Calculated properties

- wurtzite ZnO [P63mc], N on O's site next to a vacancy of O, charge 0, spin 1/2, about Cs symmetry, nucleus: O with 4 Zn at 1.95 to 1.99 Å, 1.95 Å from the atom with the most spin, mean of 2 alike: r²SCAN on HSE06 geometries (remark: this charge is never the stable one) quadrupole coupling eQVzz/h of ¹⁷O -0.74 MHz, net spin on the atom (in its Voronoi cell) 0.029 electrons
- unsupported 12-cation-layer HfO2 (210) slab cleaved from the antipolar Pbca phase, bare slab, Miller indices for a 10.0 × 5.2 × 5.0 Å cell: one-shot HSE06 on r²SCAN+rVV10 orbitals and geometries (remark: not checked against measurements; the k-mesh can miss a band edge) ionisation energy (mean of both faces) 6.66 eV, electron affinity (mean of both faces) 1.41 eV, calculated band gap (counting any surface states) 5.2 eV